DFT results

When an In atom (with a share of the trapped electrons; neighbours O at 2.08, 2.18 and 2.18 Å; nearest metal In at 2.87 Å; 2.18 Å from the defect) at an O vacancy (charge 0; the missing O was bonded to 3 In and 1 Ga; nearest metals In at 2.2 Å, Ga at 2.2 Å, In at 2.4 Å, In at 2.8 Å and In at 3.0 Å) in low-density a-InGaZnO4 model with ρ = 5.53 g·cm⁻³ is calculated with r2SCAN (remark: not checked against measurements; a learned potential made the glass; with the core hole its sign may differ), the In 1s XPS binding energy shift (initial-state approximation) referenced to the mean of all In sites in the defect-free film is 1.00 eV and the In 1s BE shift (initial state only, same atom, defective minus pristine) is 0.85 eV.